Computed values

HSE06 predicts that N on O's site in alpha-Al2O3 (space group R-3c) (with the pure elements as reservoirs) (remark: not checked against measurements) has a defect formation energy E^f for a mid-gap Fermi level of 4.55 eV, a favored charge state for the Fermi level at the gap center of -1 e, a defect formation energy of the 0 charge state for E_F at the valence band edge of 5.67 eV and a defect formation energy of the -1 charge state for E_F at the valence band edge of 8.60 eV.
rev-vdW-DF2 with HSE06 band edges predicts that C substituting for Ga (C_Ga) in CuAu-I GaAlAs₂ (ordered alloy, chemical potentials referenced to the elemental phases) (remark: not checked against measurements) has a defect formation energy E^f for a mid-gap Fermi level of 4.32 eV and a favored charge state for the Fermi level at the gap center of 1 e.
rev-vdW-DF2 with HSE06 band edges gives interstitial P in Pb2ZrTiO6 (space group R3m) (with the pure elements as reservoirs) (remark: a lower state may be missing; not checked against measurements) a defect formation energy E^f for a mid-gap Fermi level of 1.23 eV and a favored charge state for the Fermi level at the gap center of 3 e.
rev-vdW-DF2 with HSE06 band edges gives P substituting for Sn (P_Sn) in rutile SnO₂ (space group No. 136) (μ_i = μ_i(pure element) for every species) (remark: not checked against measurements) a defect formation energy E^f for a mid-gap Fermi level of -0.36 eV and a favored charge state for the Fermi level at the gap center of 1 e.
HSE06 predicts that Al substituting for Ga (Al_Ga) in GaN (μ_i = μ_i(pure element) for every species) (remark: not checked against measurements) has a defect formation energy E^f for a mid-gap Fermi level of -1.86 eV, a favored charge state for the Fermi level at the gap center of 0.00 e and a defect formation energy of the 0 charge state for E_F at the valence band edge of -1.86 eV.
rev-vdW-DF2 with HSE06 band edges predicts that Si substituting for Ge (Si_Ge) in cristobalite-like GeSe₂ (space group No. 122) (μ_i = μ_i(pure element) for every species) (remark: not checked against measurements) has a defect formation energy E^f for a mid-gap Fermi level of -0.54 eV and a favored charge state for the Fermi level at the gap center of 0.00 e.
rev-vdW-DF2 with HSE06 band edges predicts that Ir substituting for Ge (Ir_Ge) in GeSi₃ (space group No. 115) (ordered alloy, chemical potentials referenced to the elemental phases) (remark: not checked against measurements) has a defect formation energy E^f for a mid-gap Fermi level of 0.37 eV and a favored charge state for the Fermi level at the gap center of 1 e.
rev-vdW-DF2 with HSE06 band edges predicts that Ba substituting for Hf (Ba_Hf) in HfO₂ (space group No. 29) (μ_i = μ_i(pure element) for every species) (remark: not converged with the cell's size; not checked against measurements) has a defect formation energy E^f for a mid-gap Fermi level of 5.35 eV and a favored charge state for the Fermi level at the gap center of -2 e.
HSE06 gives Hf substituting for Ge (Hf_Ge) in rutile GeO₂ (μ_i = μ_i(pure element) for every species) (remark: a hybrid suits this metal reservoir poorly; not checked against measurements) a defect formation energy E^f for a mid-gap Fermi level of -4.60 eV, a favored charge state for the Fermi level at the gap center of 0.00 e and a defect formation energy of the 0 charge state for E_F at the valence band edge of -4.60 eV.
r2SCAN with HSE06 band edges predicts that Pt at an interstitial site (Ptᵢ) in monoclinic ZrO₂ (μ_i = μ_i(pure element) for every species) (remark: a lower state may be missing; not checked against measurements) has a defect formation energy E^f for a mid-gap Fermi level of 3.54 eV and a favored charge state for the Fermi level at the gap center of 2 e.
r2SCAN+rVV10 with HSE06 band edges gives Pd on Mo's site in 2H-MoS2 (space group P63/mmc) (with the pure elements as reservoirs) (remark: a lower state may be missing; not checked against measurements) a defect formation energy E^f for a mid-gap Fermi level of 5.12 eV and a favored charge state for the Fermi level at the gap center of -1 e.
HSE06 predicts that As substituting for Mo (As_Mo) in 2H-MoSe₂ (μ_i = μ_i(pure element) for every species) (remark: a hybrid suits this metal reservoir poorly; not checked against measurements) has a defect formation energy E^f for a mid-gap Fermi level of 4.85 eV, a favored charge state for the Fermi level at the gap center of -1 e, a defect formation energy of the 0 charge state for E_F at the valence band edge of 4.96 eV and a defect formation energy of the -1 charge state for E_F at the valence band edge of 5.56 eV.
r2SCAN with HSE06 band edges predicts that S on C's site in 4H-SiC (space group P63mc) (on the 2b site with 4 Si neighbours at a mean 1.88 Å, with the pure elements as reservoirs) (remark: not converged with the cell's size; not checked against measurements) has a defect formation energy E^f for a mid-gap Fermi level of 1.88 eV and a favored charge state for the Fermi level at the gap center of 2 e.
r2SCAN with HSE06 band edges predicts that Al substituting for Zr (Al_Zr) in HfZrO₄ (space group No. 2) (ordered alloy, chemical potentials referenced to the elemental phases) (remark: not checked against measurements) has a defect formation energy E^f for a mid-gap Fermi level of 3.60 eV and a favored charge state for the Fermi level at the gap center of -1 e.
r2SCAN with HSE06 band edges gives F at an interstitial site (Fᵢ) in cubic BAs (space group No. 216) (μ_i = μ_i(pure element) for every species) (remark: a lower state may be missing; not checked against measurements) a defect formation energy E^f for a mid-gap Fermi level of 0.93 eV and a favored charge state for the Fermi level at the gap center of 0.00 e.
r2SCAN with HSE06 band edges predicts that Sn substituting for Ga (Sn_Ga) in GaP (μ_i = μ_i(pure element) for every species) (remark: not checked against measurements) has a defect formation energy E^f for a mid-gap Fermi level of 1.43 eV and a favored charge state for the Fermi level at the gap center of 1 e.
r2SCAN with HSE06 band edges gives Mo substituting for Pb (Mo_Pb) in tetragonal PbTiO₃ (space group No. 99) (μ_i = μ_i(pure element) for every species) (remark: not checked against measurements) a defect formation energy E^f for a mid-gap Fermi level of 0.56 eV and a favored charge state for the Fermi level at the gap center of 2 e.
rev-vdW-DF2 with HSE06 band edges gives C on As's site in zinc-blende AlAs (space group F-43m) (with the pure elements as reservoirs) (remark: not checked against measurements) a defect formation energy E^f for a mid-gap Fermi level of 1.58 eV and a favored charge state for the Fermi level at the gap center of -1 e.
HSE06 predicts that P substituting for F (P_F) in rhombohedral YOF (space group No. 166) (μ_i = μ_i(pure element) for every species) (remark: not checked against measurements) has a defect formation energy E^f for a mid-gap Fermi level of 9.30 eV, a favored charge state for the Fermi level at the gap center of 2 e, a defect formation energy of the +4 charge state for E_F at the valence band edge of -3.87 eV, a defect formation energy of the +2 charge state for E_F at the valence band edge of 2.67 eV, a defect formation energy of the 0 charge state for E_F at the valence band edge of 9.78 eV and a defect formation energy of the -1 charge state for E_F at the valence band edge of 13.90 eV.
rev-vdW-DF2 with HSE06 band edges gives P on Zn's site in ZnTe (space group F-43m) (with the pure elements as reservoirs) (remark: not checked against measurements) a defect formation energy E^f for a mid-gap Fermi level of 2.98 eV and a favored charge state for the Fermi level at the gap center of 1 e.
r2SCAN with HSE06 band edges predicts that K at an interstitial site (Kᵢ) in zinc-blende GeSi (μ_i = μ_i(pure element) for every species) (remark: a lower state may be missing; not checked against measurements) has a defect formation energy E^f for a mid-gap Fermi level of 3.84 eV and a favored charge state for the Fermi level at the gap center of 1 e.
rev-vdW-DF2 with HSE06 band edges predicts that Zr substituting for La (Zr_La) in hexagonal La₂O₃ (space group No. 164) (μ_i = μ_i(pure element) for every species) (remark: a lower state may be missing; not checked against measurements) has a defect formation energy E^f for a mid-gap Fermi level of 0.06 eV and a favored charge state for the Fermi level at the gap center of 1 e.
rev-vdW-DF2 with HSE06 band edges gives Te on Si's site in beta-MoSi2 (space group P6222) (with the pure elements as reservoirs) (remark: an unsure finite-size correction; not checked against measurements) a defect formation energy E^f for a mid-gap Fermi level of 4.46 eV and a favored charge state for the Fermi level at the gap center of 2 e.
r2SCAN with HSE06 band edges gives C on Al's site in InAl7N8 (space group Cm) (an ordered alloy, on the 4b site with 4 N neighbours at a mean 1.89 Å, with the pure elements as reservoirs) (remark: not checked against measurements) a defect formation energy E^f for a mid-gap Fermi level of 6.43 eV and a favored charge state for the Fermi level at the gap center of 1 e.